Calculated properties

crystal; symmetry; case; theory; remark; energy of substitution [eV]
MoCo2; I41/amd, #141; W_Mo center, biaxial ε_∥ = -1.2% on (001), doping level 1/8; PBEsol; -; -0.07
WMoTe4; P-6m2; Cl substituting for Te (next to 3 Mo), 1 in 16; MACE-MPA-0 (machine-learned potential); doubtful: it includes the strain energy of another functional's geometry; 0.02
SnSi2CGe2; P3m1, #156; Ga_Sn center, 1/4 substitution; PET-OMat-S (machine-learned potential); -; -0.11
sulvanite-type copper niobium selenide; -; Mo_Nb center, 1/4 substitution; PET-OMat-S (machine-learned potential); -; 1.43
ordered MoSe1.25Te0.75; P3m1, #156; As_Se center (site 2 of 5), 1/15 substitution; PET-MAD-S 1.6+D3(BJ) (machine-learned potential); -; 0.89
Mg2MnSe3; C2/m, #12; Cl_Se center (site 2 of 2), 1/18 substitution; SevenNet-l3i5 (machine-learned potential); -; -0.43
perovskite-type LaRh3B; -; P_B center, 1/8 substitution; SevenNet-l3i5 (machine-learned potential); -; -0.82
ordered SnS1.25Se0.75; P1, #1; I_Se center (site 1 of 3), 1/6 substitution; rev-vdW-DF2; doubtful: it includes the strain energy of another functional's geometry; -0.19
Cs2PtC2; P-3m1; Au substituting for Pt, 1 in 6; PBEsol; -; 1.01
NbMoS4; P-6m2; Sb substituting for Nb, under +3% of biaxial strain in the (0001) plane, 1 in 4; r2SCAN+D3(BJ)+SOC; -; 4.78
ordered In0.5Al0.5N; I-42d, #122; Sn_In center, 1/8 substitution; PBE; -; 0.93
Ge3Si3N8; C2; Al substituting for Si (site 2 of 2), 1 in 6; r2SCAN+D3(BJ); doubtful: it includes the strain energy of another functional's geometry; 0.92
Sc2InN3; P-3m1, #164; O_N center (next to 3 In and 3 Sc), 1/12 substitution; PBE; -; -2.44
NbTaSi2; Pmm2; W substituting for Ta, 1 in 8; PBEsol; -; 0.62
CaMg2; P63/mmc, #194; Hf_Ca center, 1/12 substitution; PW91; doubtful: it includes the strain energy of another functional's geometry; 1.77
Rh; Fm-3m; Pt substituting for Rh, 1 in 27; PBEsol; -; -0.07
Sc2AlN3; Immm, #71; Ti_Sc center, 1/10 substitution; r²SCAN; doubtful: it includes the strain energy of another functional's geometry; 0.50
Ga3Al3N5P; P3m1, #156; Pb_Al center (site 2 of 3), 1/9 substitution; PBEsol; -; 4.77
KTiPBr2; P-6m2, #187; Sn_P center, 1/7 substitution; PET-MAD-S 1.6 (machine-learned potential); -; 1.23
tungsten sulfoselenide; P-1, #2; Bi_Se center (site 1 of 2), 1/8 substitution; PET-OMat-S+D3(BJ) (machine-learned potential); -; 1.94
alpha-silicon nitride; -; Al_Si center (site 2 of 2), 1/12 substitution; SevenNet-0 (machine-learned potential); -; 1.11
HfNi2Si2; I4/mmm, #139; Au_Ni center, 1/10 substitution; PBEsol; -; 1.56
ordered Pt2Ge0.5Si0.5; C2/m, #12; In_Si center, 1/4 substitution; PET-OMAD-S (machine-learned potential); -; 1.81
BaCd11; I41/amd, #141; Ag_Cd center (site 2 of 3), 1/22 substitution; vdW-DF-cx; doubtful: it includes the strain energy of another functional's geometry; 0.03
ordered Cd0.5Hg0.5Te; P3m1, #156; Au_Hg center, 1/9 substitution; r²SCAN; -; 0.78
K2NaCl3; P-3m1, #164; Hg_Na center, 1/4 substitution; PET-OMat-S (machine-learned potential); -; 3.38
Hf2Si3C5; P3m1; P substituting for C (site 5 of 5), 1 in 15; PBE; doubtful: it includes the strain energy of another functional's geometry; 0.09
ZrVN2; P-3m1; Ti substituting for Zr, under -4.5% of biaxial strain in the (0001) plane (on the ordered crystal's own axes), 1 in 9; r²SCAN; -; -0.75
ZrV2; I41/amd, #141; Hf_Zr center, biaxial ε_∥ = -1.2% on (001), doping level 1/8; PBEsol; -; -0.07
LiGaS2; I-42d; Br substituting for S, 1 in 16; MACE-MPA-0 (machine-learned potential); -; 0.15
Cd3Zn3S5Te; P3m1, #156; Al_Zn center (site 1 of 3), 1/9 substitution; LDA; doubtful; 0.42
TiSn2Se6; -; As_Se center (next to 3 Sn) in a sheet, 1/18 substitution; PBEsol; -; 1.40